Computed values

At the optB86b-vdW level, hcp ruthenium metal (+2.25% biaxial strain in the (0001) plane) shows an average DOS within approximately ±0.2 eV of the Fermi level of 0.816 states/eV per atom, an average v$_F$ of 6.602 10⁵ m/s, an E$_{strained}$ − E$_{unstrained}$ of 26.32 meV atom⁻¹ and a direction-averaged in-plane stress σ$_{ip}$ (positive for tension) of 13.31 GPa.
At the DFT-HSE06 level, cuprite copper(I) oxide shows a calculated lowest direct bandgap of 2.080 eV. Experiment gives it a band gap of 2.2 eV (0 K).